First-principles data

formula	space group	theory	result
Ru₂IrO₅	P4/m	r2SCAN	heat of formation -0.71 eV per atom
MgFeRuSi	F-43m	r2SCAN	heat of formation -0.14 eV per atom
InAl₃O₆	Pna2₁	r2SCAN	V/N 10.1 A^3/atom
Ag2Ir2O5	P2/m	r2SCAN	V/N 12.0 A^3/atom